Simulation summary

1. CoCp2 adsorbed on bare Pd(111), coverage 0.95 per nm², intact: r2SCAN+rVV10 (remark: partly dissociated, with a bond stretched by over 18%) d_min(Co_ads-Pd_surf) 2.43 Å, d_min(C_ads-Pd_surf) 2.14 Å, largest change in d(Co–C) from the free to the adsorbed molecule 1.355 Å, largest-magnitude change in C-C bond length on adsorption (signed) 0.058 Å, largest change in d(C–H) from the free to the adsorbed molecule 0.016 Å